Simulation summary

r2SCAN molecular dynamics predicts that the recoil ejection of Si(OH) from the surface of Si0.5Ge0.5(100):OH,H with OH at the Si and H at the Ge of each dimer, alternating sides of the row (kick along the outward normal to the group Si(OH) as a whole, which has 2 Si-Ge and 1 Si-Si bonds to the surface and whose Si lies 2.13 Å below the highest atom, 1.22 nm² cell at 0 K) (remark: not checked against measurements) has an outward kinetic energy left to the Si(OH) once it has escaped (estimated after a recoil of 8.098 eV) of 0.47 eV and an outward kinetic energy left to the Si(OH) once it has escaped (estimated after a recoil of 8.617 eV) of 1.01 eV.